First-principles data

With r2SCAN with HSE06 band edges, we obtain for largely disordered AlPt on amorphous HfO2 with 2 O/nm² between them (remark: a learned potential made the glass; doubtful) a p-type Schottky barrier height of 3.97 eV. With r2SCAN+rVV10, we obtain for tetragonal AlInAs2(100) [zincblende (110)] on top of tetragonal CdSnP2(110) a work of separation per unit interface area of 1.77 J m⁻², a closest atomic contact across the interface of 2.34 Å and an interfacial dipole of 0.04 eV. With r²SCAN, we obtain for the Ge/Si0.25Ge0.75(001) heterojunction with an interfacial Ge or Si atom replaced by Se (1.59 × 10¹⁴ atoms per square centimeter) (remark: the alloy is an ordered stand-in) a segregation energy from bulk Si0.25Ge0.75 of -0.06 eV, an energy change on moving the impurity from bulk germanium to the interface of -0.11 eV and a partitioning energy (bulk Ge minus bulk Si0.25Ge0.75) of 0.05 eV. Calculations on interstitial Cu at the GaAs/Ge(110) interface (1.46 × 10¹⁴ atoms per square centimeter) with HSE (remark: another sort of site lies lower) yield an energy change on moving the impurity from bulk germanium to the interface of -0.01 eV, a segregation energy from bulk GaAs of -0.21 eV and a partition energy in GaAs relative to Ge of 0.21 eV.